DFT results

amorphous phase of La<sub>2</sub>Si<sub>2</sub>O<sub>7</sub>, reaction La-O + H2 → La-H + H-O of one molecule with one La-O bond, at one 2.43 Å bond picked as typical, with the attacked La bonded to 8 O, and the leaving O to 1 Si and 2 La at angles of 108° and 157° to the bond, in the product by r2SCAN+rVV10 (remark: a learned potential made the glass; other bonds change too; the attacked bond doesn't fully break) -> Bader charge of the attacked La 2.16 e, Bader charge of the leaving O -1.51 e, Bader charge of the molecule's attacking H -0.54 e, Bader charge of the transferred H 0.68 e
amorphous phase of La<sub>2</sub>O<sub>3</sub>, reaction La-O + NH3 → La-NH2 + H-O of one molecule with one La-O bond, at one 2.46 Å bond picked as typical, with the attacked La bonded to 7 O, and the leaving O to 4 La at angles of 104°, 106° and 135° to the bond, before the molecule comes by r2SCAN+rVV10 (remark: a learned potential made the glass) -> Bader charge of the attacked La 2.08 e, Bader charge of the leaving O -1.40 e